First-principles data

Calculations on an O atom (neighbours Ga at 1.83 Å (which has 4 O), Ga at 1.87 Å (3 O), In at 2.34 Å (5 O); 2.72 Å from the defect) at an O vacancy (charge +1; the missing O was bonded to 2 Ga and 1 Zn; nearest metals Ga at 1.8 Å, Zn at 2.1 Å, Ga at 2.7 Å, Zn at 3.1 Å and Zn at 3.6 Å) in InGaZnO<sub>4</sub> in a low-density amorphous state at 5.24 g/cm³ with HSE06 on r²SCAN geometries (remark: a learned potential made the glass; this form is never the stable one in HSE06) yield a s-projected atomic spin population (PAW sphere) of 0.008 electrons and a p-electron spin moment of the atom within its PAW sphere of 0.042 electrons.